{"compound": "Ca₂Ni(010) surface", "space_group": "Pnma, orthorhombic", "system": "5.9-Å-thick slab", "method": "DFT-r2SCAN", "⟨d_NN⟩ [Å]": 2.649, "slab thickness d between the centres of the outermost atoms [Å]": 5.646, "shortest interatomic contact [Å]": 2.280}
{"compound": "TiMo₄S₈Se₂", "space_group": "Cm, monoclinic", "method": "rVV10", "formation energy per atom [eV atom⁻¹]": -0.94}